compound	symmetry	theory	remark	result
LuScCS	R3m	PET-OMat-S (machine-learned potential)	-	elastic constant C44 87.77 GPa; ν_H 0.203; v_L (polycrystal) 5.880 km s⁻¹; transverse wave speed c_T in a polycrystalline solid 3.591 km s⁻¹; Debye temperature from elastic constants 464.4 K
Mg6Pd2Cu	P-3m1, trigonal	PET-MAD-S 1.6 (machine-learned potential)	-	elastic constant C44 16.93 GPa; ν_H 0.328; v_L (polycrystal) 4.579 km s⁻¹; transverse wave speed c_T in a polycrystalline solid 2.315 km s⁻¹; Debye temperature from elastic constants 298.1 K
BaIrSnO6	P312, trigonal	HSE	not the ground state	elastic constant C44 31.93 GPa; max. atomic spin moment m_s 1.391 μB; ν_H 0.323; v_L (polycrystal) 4.714 km s⁻¹; transverse wave speed c_T in a polycrystalline solid 2.410 km s⁻¹; Debye temperature from elastic constants 320.9 K
LaPtTe	P-6m2, hexagonal	PET-OMat-S (machine-learned potential)	-	elastic constant C44 31.76 GPa; ν_H 0.349; v_L (polycrystal) 3.486 km s⁻¹; transverse wave speed c_T in a polycrystalline solid 1.679 km s⁻¹; Debye temperature from elastic constants 190.3 K
CoNiCu2	I-4m2, tetragonal	MACE-MPA-0 (machine-learned potential)	-	elastic constant C44 105.6 GPa; ν_H 0.304; v_L (polycrystal) 5.474 km s⁻¹; transverse wave speed c_T in a polycrystalline solid 2.907 km s⁻¹; Debye temperature from elastic constants 429.4 K
HfCuZn4	P6/mmm	MACE-MPA-0 (machine-learned potential)	-	elastic constant C44 7.38 GPa; ν_H 0.379; v_L (polycrystal) 3.916 km s⁻¹; transverse wave speed c_T in a polycrystalline solid 1.729 km s⁻¹; Debye temperature from elastic constants 234.6 K
Y2SiMoO8	I-4, tetragonal	CHGNet 0.3.0+D3(BJ) (machine-learned potential)	doubtful: the cell is unstable against strain in DFT	elastic constant C44 25.61 GPa; ν_H 0.393; v_L (polycrystal) 6.587 km s⁻¹; transverse wave speed c_T in a polycrystalline solid 2.767 km s⁻¹; Debye temperature from elastic constants 409.9 K
MgRhCuGa	F-43m, cubic	HSE	-	elastic constant C44 76.90 GPa; ν_H 0.375
SrMgTl2Cl6	R-3, rhombohedral	MACE-MPA-0 (machine-learned potential)	-	elastic constant C44 10.17 GPa; ν_H 0.325; v_L (polycrystal) 2.903 km s⁻¹; transverse wave speed c_T in a polycrystalline solid 1.479 km s⁻¹; Debye temperature from elastic constants 158.7 K
CdHgZn2S4	I-4, tetragonal	PET-OMAD-S (machine-learned potential)	-	elastic constant C44 34.61 GPa; ν_H 0.339; v_L (polycrystal) 4.291 km s⁻¹; transverse wave speed c_T in a polycrystalline solid 2.118 km s⁻¹; Debye temperature from elastic constants 253.1 K
SrZrSeO6	P312, trigonal	MACE-MPA-0 (machine-learned potential)	-	elastic constant C44 30.98 GPa; ν_H 0.308; v_L (polycrystal) 5.504 km s⁻¹; transverse wave speed c_T in a polycrystalline solid 2.898 km s⁻¹; Debye temperature from elastic constants 395.0 K
Hf4Mo	I4/m	MACE-MPA-0 (machine-learned potential)	-	elastic constant C44 38.19 GPa; ν_H 0.375; v_L (polycrystal) 3.585 km s⁻¹; transverse wave speed c_T in a polycrystalline solid 1.602 km s⁻¹; Debye temperature from elastic constants 195.3 K
TiNb5Sb2	P-4m2, tetragonal	MACE-MPA-0 (machine-learned potential)	-	elastic constant C44 83.18 GPa; ν_H 0.292; v_L (polycrystal) 5.976 km s⁻¹; transverse wave speed c_T in a polycrystalline solid 3.240 km s⁻¹; Debye temperature from elastic constants 406.3 K
Sn2Si3C4Ge	R3m, rhombohedral	PET-OMAD-S (machine-learned potential)	-	elastic constant C44 72.03 GPa; ν_H 0.259; empirical-model Hv 11.72 GPa; v_L (polycrystal) 6.841 km s⁻¹; transverse wave speed c_T in a polycrystalline solid 3.899 km s⁻¹; Debye temperature from elastic constants 530.5 K
BaSrW2O8	I-4m2	GGA-PBEsol	-	elastic constant C44 17.88 GPa; highest Γ-point phonon frequency of the simulation cell 952.3 cm-1; ν_H 0.359; v_L (polycrystal) 3.973 km s⁻¹; transverse wave speed c_T in a polycrystalline solid 1.863 km s⁻¹; Debye temperature from elastic constants 238.6 K
Ti3S	R-3c, rhombohedral	SevenNet-0 (machine-learned potential)	doubtful: it relaxed to a cell whose proportions differ from the given one's by over 8%	elastic constant C44 27.97 GPa; ν_H 0.369; v_L (polycrystal) 5.801 km s⁻¹; transverse wave speed c_T in a polycrystalline solid 2.639 km s⁻¹; Debye temperature from elastic constants 346.6 K
AuIrS2	R-3m	PET-OMAD-S+D3(BJ) (machine-learned potential)	-	elastic constant C44 40.65 GPa; ν_H 0.321; v_L (polycrystal) 4.296 km s⁻¹; transverse wave speed c_T in a polycrystalline solid 2.205 km s⁻¹; Debye temperature from elastic constants 279.3 K
Fr3TeSe	P-6, hexagonal	PET-MAD-S 1.6 (machine-learned potential)	doubtful	elastic constant C44 9.46 GPa; ν_H 0.342; v_L (polycrystal) 1.941 km s⁻¹; transverse wave speed c_T in a polycrystalline solid 0.951 km s⁻¹; Debye temperature from elastic constants 88.22 K
TiVCo2P2	P-4m2, tetragonal	PET-OMat-S (machine-learned potential)	-	elastic constant C44 104.7 GPa; ν_H 0.263; v_L (polycrystal) 7.078 km s⁻¹; transverse wave speed c_T in a polycrystalline solid 4.014 km s⁻¹; Debye temperature from elastic constants 563.1 K
Sn2Si2Ge	R3m, rhombohedral	PET-OMat-S (machine-learned potential)	-	elastic constant C44 30.31 GPa; highest Γ-point phonon frequency of the simulation cell 378.5 cm-1; mixing energy relative to Sn2Si3 and Sn2Ge3 in the R3m structure 15.31 meV per atom; ν_H 0.240; empirical-model Hv 5.060 GPa; v_L (polycrystal) 4.669 km s⁻¹
Hf2RhCu	P4/mmm, tetragonal	PET-OMAD-S (machine-learned potential)	-	elastic constant C44 49.06 GPa; ν_H 0.414
Ga2Se5	I4/m, tetragonal	PET-MAD-S 1.6+D3(BJ) (machine-learned potential)	-	elastic constant C44 20.73 GPa; ν_H 0.175; v_L (polycrystal) 3.438 km s⁻¹; transverse wave speed c_T in a polycrystalline solid 2.158 km s⁻¹; Debye temperature from elastic constants 244.3 K
TaPtRhZn	I-4m2	SevenNet-l3i5 (machine-learned potential)	-	elastic constant C44 66.55 GPa; ν_H 0.390
Ba4MgSe5	R-3m	PET-OMAD-S (machine-learned potential)	-	elastic constant C44 29.57 GPa; ν_H 0.305; v_L (polycrystal) 3.643 km s⁻¹; transverse wave speed c_T in a polycrystalline solid 1.930 km s⁻¹; Debye temperature from elastic constants 202.6 K
WNi2Al3	P4/mmm	PET-OMat-S (machine-learned potential)	-	elastic constant C44 119.8 GPa; ν_H 0.329; v_L (polycrystal) 5.694 km s⁻¹; transverse wave speed c_T in a polycrystalline solid 2.872 km s⁻¹; Debye temperature from elastic constants 406.3 K
Ti3ZnCo2	P4/mmm, tetragonal	PET-OMat-S (machine-learned potential)	-	elastic constant C44 52.02 GPa; ν_H 0.371; v_L (polycrystal) 5.417 km s⁻¹; transverse wave speed c_T in a polycrystalline solid 2.455 km s⁻¹; Debye temperature from elastic constants 342.0 K
IrPdCuGa	F-43m, cubic	HSEsol+SOC	-	elastic constant C44 117.9 GPa; ν_H 0.339; v_L (polycrystal) 4.942 km s⁻¹; transverse wave speed c_T in a polycrystalline solid 2.440 km s⁻¹; Debye temperature from elastic constants 345.5 K
HgZn2S3	R3m	Stillinger-Weber (force field)	-	elastic constant C44 21.86 GPa; ν_H 0.358; v_L (polycrystal) 4.700 km s⁻¹; transverse wave speed c_T in a polycrystalline solid 2.212 km s⁻¹; Debye temperature from elastic constants 266.6 K
Ti2AuC MAX phase	-	PET-OMAD-S (machine-learned potential)	-	elastic constant C44 46.85 GPa; ν_H 0.327; v_L (polycrystal) 5.028 km s⁻¹; transverse wave speed c_T in a polycrystalline solid 2.552 km s⁻¹; Debye temperature from elastic constants 358.0 K
InGa2B2As5	R3m	GGA-PBEsol	-	elastic constant C44 43.18 GPa; ν_H 0.260; empirical-model Hv 6.797 GPa; v_L (polycrystal) 5.058 km s⁻¹; transverse wave speed c_T in a polycrystalline solid 2.880 km s⁻¹; Debye temperature from elastic constants 351.6 K
YScZnIn	F-43m	GGA-PBEsol	-	elastic constant C44 58.64 GPa; Drude plasma energy ħω_p averaged over directions 3.042 eV; direction-averaged ρλ 18.70 10⁻¹⁶ Ω m²; ν_H 0.289; v_L (polycrystal) 4.460 km s⁻¹; transverse wave speed c_T in a polycrystalline solid 2.429 km s⁻¹
Cs3F2Cl	P-3m1, trigonal	PET-MAD-S 1.6 (machine-learned potential)	-	elastic constant C44 14.57 GPa; ν_H 0.301; v_L (polycrystal) 2.825 km s⁻¹; transverse wave speed c_T in a polycrystalline solid 1.508 km s⁻¹; Debye temperature from elastic constants 158.8 K